Computed values

Formula	Space group	System	Method	Remark	Result
ScNbRuRh	F-43m	neutral Nb-on-Rh antisite, 32-atom cell, from the pure elements	GAM	-	formation energy E_f 0.91 eV
Ba2SeH2 (10-11) surface	P-3m1, no. 164	d_slab = 6.9 Å	LDA	-	electron affinity (EA) 1.99 eV
MgCu2SiS2Se2	Fmm2, no. 42	-	MACE-MPA-0 (machine-learned potential)	-	V/N 20.7 Å³/atom
CrAl	Pnma, no. 62	neutral Al-on-Cr antisite (AlCr) (next to 10 Al and 4 Cr), calculated in a cell of 32 atoms	PBEsol	doubtful	mean outward relaxation of the nearest neighbours around the defect 0.030 angstrom; largest atomic shift in the host crystal 0.100 angstrom